Calculated properties

Compound, Symmetry, Theory, Bulk modulus [GPa]
InZr4S8, R-3m, r2SCAN+rVV10, 20
Bi2Cu2ScO4Se2, I4/mmm, r2SCAN+rVV10, 82
Ba2BiO4, I4/mmm, r²SCAN, 98
Ba2YTi3O8, P4/mmm, r2SCAN+U, 140
Gd3Y13O24, P1, r²SCAN, 147
Zr3NbS8, R-3m, r2SCAN+rVV10, 36
Sc4GaSnC2, P-6m2, r²SCAN, 98
C5H8N6O, P-1, r2SCAN+rVV10, 19
CaPd6In5, Cmmm, r²SCAN, 114
Ba2WS5, I4mm, r2SCAN+rVV10, 40
TiCu2, P6/mmm, r²SCAN, 150
VZn8, I4/mmm, r²SCAN, 96
LaRh2SbAs, P4/nmm, r²SCAN, 130
TiIrS4, P2/m, r2SCAN+rVV10, 48
Rb3In(IO3)6, P-1, r²SCAN, 29
ScRh6Al5, Cmmm, r²SCAN, 202